First-principles data

According to HSE06 at r2SCAN's lattice, Mg_{i} in elemental silicon (charge +2, Td symmetry) has a ⟨d(Mg–Si)⟩ (defect Mg, 4 neighbors, 64-site cell, 1 k-point) of 2.499 Å.